Computed values

When KTa₃₀W₄Sb₄ (P4/mmm) is calculated with r2SCAN+rVV10, the enthalpy of formation is -0.07 eV per atom.

We ran r²SCAN on Sr₇Nb₂O₁₂ (R32) and found that its enthalpy of formation is -3.13 eV per atom.

When Cs₂Mg₂₄Te₂₅ (I-4m2) is calculated with r2SCAN+rVV10, the enthalpy of formation is -1.04 eV per atom.

When GeS (P6₃mc) is calculated with HSE06+D3, the enthalpy of formation is -0.17 eV per atom. As measured, GeS (orthorhombic, Pnma) has a formation enthalpy of -69 kJ/mol.